Calculated properties

monoclinic RbHgCdBr5 (C2/c) by r²SCAN+rVV10 -> field gradient Vzz (Hg) -8.97 ×10²¹ V/m², field gradient's asymmetry (Hg) 0.56
orthorhombic Sr2PtAl (Amm2) by DFT-r2SCAN -> field gradient Vzz (Pt) -15.3 ×10²¹ V/m², field gradient's asymmetry (Pt) 0.58
rhombohedral LaAu3F12 (R-3c) by DFT-r2SCAN -> quadrupole coupling size (Au) 256 MHz, highest NQR line (Au) 128 MHz
orthorhombic Ag3RuBr8 (C222) by DFT-r2SCAN -> Curie Weiss temperature 19 K